interstitial N solute at the [1-10] Σ9 (221) symmetric tilt grain boundary in CsCl-type NiAl, one solute atom per 0.74 nm² by r²SCAN (remark: not checked against measurements) → minimum segregation energy over all sites, referenced to an interstitial site in bulk NiAl (negative = attractive) -1.35 eV
interstitial N at the coincidence interface of NiAl(110) with bcc Ta(110), most stable interstitial site, one solute atom per 0.70 nm², matched at 2:3 surface cells, rotated by 0°, Ta strained by 0.1% and 0.1% by r²SCAN (remark: not checked against measurements; an idealized interface, with no sites tried inside the Ta) → segregation energy, E_seg, with the solute at an interstitial site in bulk NiAl as reference (negative for attraction) -4.07 eV